Computed values

Ni<sub>3</sub>CuN (Pm-3m) by r2SCAN meta-GGA → states at the Fermi level 0.65 per eV per atom
TaMnSi<sub>2</sub> (Immm) by r2SCAN meta-GGA → states at the Fermi level 0.36 per eV per atom
Sc<sub>2</sub>Co<sub>3</sub>Si (P6<sub>3</sub>/mmc) by r2SCAN meta-GGA → states at the Fermi level 0.68 per eV per atom
Sc<sub>6</sub>RhAl<sub>3</sub> (P2<sub>1</sub>/m) by r2SCAN meta-GGA → states at the Fermi level 0.69 per eV per atom
Ni<sub>3</sub>Te<sub>2</sub> (R32) by r2SCAN meta-GGA → states at the Fermi level 0.39 per eV per atom
Ca3Pd4Ga7 (C2/m) by r2SCAN meta-GGA → states at the Fermi level 0.34 per eV per atom
Sr<sub>3</sub>Au<sub>2</sub>Ga<sub>3</sub> (Cmcm) by r2SCAN meta-GGA → states at the Fermi level 0.73 per eV per atom
BaIn<sub>2</sub>Ge (Cmcm) by r2SCAN meta-GGA → states at the Fermi level 0.33 per eV per atom
Ca5Ga6 (Cmmm) by r2SCAN meta-GGA → states at the Fermi level 0.57 per eV per atom
Sr<sub>2</sub>CaGeO (P4/mmm) by r2SCAN meta-GGA → states at the Fermi level 0.009 per eV per atom
CuRhTe4 (P2/m) by r2SCAN+rVV10 → states at the Fermi level 0.33 per eV per atom
Y<sub>6</sub>SnAs<sub>3</sub>S<sub>2</sub> (C2/m) by r2SCAN meta-GGA → states at the Fermi level 0.23 per eV per atom
half-Heusler CoMnTe by r2SCAN meta-GGA → states at the Fermi level 0.41 per eV per atom
PrPdIn<sub>2</sub> (I4mm) by r2SCAN meta-GGA → states at the Fermi level 0.44 per eV per atom
CaSn4 (Cmcm) by r2SCAN meta-GGA → states at the Fermi level 0.48 per eV per atom
Sc<sub>2</sub>ZrNi<sub>4</sub>Si<sub>4</sub> (Immm) by r2SCAN meta-GGA → states at the Fermi level 0.52 per eV per atom
Sr<sub>2</sub>Pd<sub>6</sub>Sb (C2/m) by r2SCAN meta-GGA → states at the Fermi level 0.51 per eV per atom
La7Rh2Ge2 (Imm2) by r2SCAN meta-GGA → states at the Fermi level 0.79 per eV per atom
Mg<sub>2</sub>Ag<sub>3</sub>Zn (Cmmm) by r2SCAN meta-GGA → states at the Fermi level 0.23 per eV per atom
Y2RuAg (P4/mmm) by r2SCAN meta-GGA → states at the Fermi level 0.51 per eV per atom
TiTaAu (P4/nmm) by r2SCAN meta-GGA → states at the Fermi level 0.85 per eV per atom
Y<sub>3</sub>Ag<sub>3</sub>SnSe<sub>8</sub> (R-3m) by r2SCAN+rVV10 → states at the Fermi level 0.048 per eV per atom
Mg<sub>3</sub>Rh<sub>4</sub>As (I4/mmm) by r2SCAN meta-GGA → states at the Fermi level 0.20 per eV per atom
ScZrMnNi3 (R3m) by r2SCAN meta-GGA → states at the Fermi level 0.77 per eV per atom
Sc<sub>3</sub>Au<sub>2</sub>Hg<sub>3</sub> (P-62m) by r2SCAN meta-GGA → states at the Fermi level 0.70 per eV per atom
Ba<sub>2</sub>Mg<sub>3</sub>Zn<sub>4</sub> (Cmce) by r2SCAN meta-GGA → states at the Fermi level 0.54 per eV per atom
LaPd5Au2 (I4/mmm) by r2SCAN meta-GGA → states at the Fermi level 0.26 per eV per atom
TiVRu (P3m1) by r2SCAN meta-GGA → states at the Fermi level 0.74 per eV per atom
BaCaAu (P2<sub>1</sub>/c) by r2SCAN meta-GGA → states at the Fermi level 0.72 per eV per atom
Ba₂USe₂S₂ (I4/mmm, no. 139) by r2SCAN+rVV10 → states at the Fermi level 0.26 per eV per atom
Nb (Im-3m) by r2SCAN meta-GGA → states at the Fermi level 1.42 per eV per atom
MgFe4B4 (P42/n) by r2SCAN meta-GGA → states at the Fermi level 0.19 per eV per atom